First-principles data

Within rev-vdW-DF2, an ordered monolayer of the carboxylic acid C3H6O2 (R-COOH → RCOO* + ½ H2, R = ethyl) on pristine Co(0001) (areal density 5.44 nm⁻², 2-molecule supercell) (remark: not checked against measurements; uncertain by about 0.2 μB) is found to have a change in the ferromagnetic slab's spin moment on coating of -0.1 μB per molecule.